Calculated properties

A nearest-neighbor N$_{\mathrm{O}}$–N$_{\mathrm{O}}$ pair in A-La$_{2}$O$_{3}$ (charge +1, spin 1/2, on the O site with 6 La at a mean 2.73 Å and the O site with 4 La at a mean 2.39 Å, about Cs symmetry, nucleus: La with 6 O at 2.35 to 2.78 Å and 1 N at 2.65 Å, 2.65 Å from the atom with the most spin) was studied in HSE06 hybrid DFT (remark: this charge is never the stable one; the isotropic part lacks core polarization), where its smallest-magnitude principal value of the HFC tensor A(¹³⁹La) equals 46.3 MHz, its lanthanum-139 principal hyperfine constant A$_{2}$ (second largest in magnitude) equals 46.5 MHz and its lanthanum-139 principal hyperfine constant A$_{zz}$ (largest in magnitude) equals 86.9 MHz. Within HSE06 hybrid DFT, a nearest-neighbor La$_{\mathrm{Zr}}$–Sr$_{\mathrm{Hf}}$ pair in hafnium zirconium oxide HfZrO$_{4}$ in Pc, No. 7 (polar orthorhombic phase, Hf and Zr in alternate (001) planes, charge 0, spin 1/2, about C1 symmetry, nucleus: La with 8 O at 2.20 to 2.91 Å, part of the defect, 4.7 Å from the atom with the most spin) (remark: the defect's images may have set the spin's place; the isotropic part lacks core polarization) is found to have a smallest-magnitude principal value of the HFC tensor A(¹³⁹La) of 7.30 MHz, a lanthanum-139 principal hyperfine constant A$_{2}$ (second largest in magnitude) of 7.78 MHz and a lanthanum-139 principal hyperfine constant A$_{zz}$ (largest in magnitude) of 44.4 MHz.